First-principles data

Within PBEsol at r²SCAN's lattice, C on N's site next to a vacancy of N in wurtzite AlN (space group P63mc) (charge +2, Cs symmetry) is found to have a mean separation of the defect's carbon atom from 2 neighbouring aluminum atoms of 1.881 Å.